Calculated properties

* 4H-SiC, vanadium at the Si position paired with a F interstitial defect, 4H polytype, charge +1, spin 1/2, on the quasi-cubic site of Si, about C1 symmetry, nucleus: V with 1 F at 1.85 Å, 4 C at 1.91 to 2.14 Å and 3 Si at 2.52 to 2.57 Å, part of the defect and with the most spin: HSE06 (remark: transition-metal guests' couplings missed their lab check; the orbital term is left out, and may be large) isotropic ⁵¹V hyperfine coupling a -107 MHz, axial ⁵¹V hyperfine coupling b (A∥ = a + 2b) -88.9 MHz